C₁₆Cl₈N₂ (P1̄, No. 2) by r²SCAN+rVV10 -> hole mass (harmonic mean over directions) 5.463 m_e
Rb₃K₂LiP₂ (R3̄m, No. 166) by WC (remark: doubtful) -> hole mass (harmonic mean over directions) 1.532 m_e
BaSr₂Ti₃O₉ (P3̄m1, No. 164), +0.8% (0001) biaxial strain by DFT (PBEsol) -> hole mass (harmonic mean over directions) 1.205 m_e, energy relative to the unstrained cell 1.624 meV/atom, mean in-plane stress, positive in tension 2.966 GPa
Cu₂GaAlO₄ (P3̄m1, No. 164) by DFT (PBEsol) (remark: doubtful) -> hole mass (harmonic mean over directions) 3.927 m_e
KLuS2 (R-3m) by r²SCAN+SOC -> hole mass (harmonic mean over directions) 0.542 m_e
R-Nb₂O₅ by r2SCAN meta-GGA -> hole mass (harmonic mean over directions) 1.917 m_e
chalcopyrite-type ZnSiP₂, -0.8% (110) biaxial strain by GLLB-SC -> hole mass (harmonic mean over directions) 0.322 m_e; vs expt.: unstrained ZnSiP2 (I-42d): hole mass = 0.4 m_e (300 K, Hall effect)
Au₂CdSiS₄ (I4̄2m, No. 121) by MN15-L -> hole mass (harmonic mean over directions) 0.397 m_e